{"compound": "Mg₂CdWO₆", "space_group": "P-1, triclinic", "method": "derived from HSE06, and from the study of self-trapping (r²SCAN, with the carrier's self-interaction removed), with any spin-orbit correction", "theoretical energy gap, corrected for any spin-orbit coupling, minus the depth of the self-trapped electron state below the CBM [eV]": 2.38}
{"compound": "Li5TaO5", "space_group": "C2/m", "method": "derived from HSE06, and from the study of self-trapping (r²SCAN, with the carrier's self-interaction removed), with any spin-orbit correction", "theoretical energy gap, corrected for any spin-orbit coupling, minus the depth of the self-trapped electron state below the CBM [eV]": 4.35}
{"compound": "LiSi₂N₃", "space_group": "Cmc2₁, orthorhombic", "method": "derived from HSE06, and from the study of self-trapping (r²SCAN, with the carrier's self-interaction removed), with any spin-orbit correction", "theoretical energy gap, corrected for any spin-orbit coupling, minus the depth of the self-trapped electron state below the CBM [eV]": 3.73}
{"compound": "scheelite HfGeO₄", "method": "derived from HSE06, and from the study of self-trapping (r²SCAN, with the carrier's self-interaction removed), with any spin-orbit correction", "theoretical energy gap, corrected for any spin-orbit coupling, minus the depth of the self-trapped electron state below the CBM [eV]": 4.15}
{"compound": "Pb₄Hf₃TiO₁₂", "space_group": "Pm, monoclinic", "method": "derived from HSE06, and from the study of self-trapping (r²SCAN, with the carrier's self-interaction removed), with any spin-orbit correction", "theoretical energy gap, corrected for any spin-orbit coupling, minus the depth of the self-trapped electron state below the CBM [eV]": 2.15}
{"compound": "Sr2CaTeO6", "space_group": "P21/c", "method": "derived from HSE06, and from the study of self-trapping (r²SCAN+rVV10, with the carrier's self-interaction removed), with any spin-orbit correction", "theoretical energy gap, corrected for any spin-orbit coupling, minus the depth of the self-trapped electron state below the CBM [eV]": 3.12}
{"compound": "wadeite-type Rb₂SnSi₃O₉", "method": "derived from HSE06, and from the study of self-trapping (r²SCAN, with the carrier's self-interaction removed), with any spin-orbit correction", "theoretical energy gap, corrected for any spin-orbit coupling, minus the depth of the self-trapped electron state below the CBM [eV]": 3.57}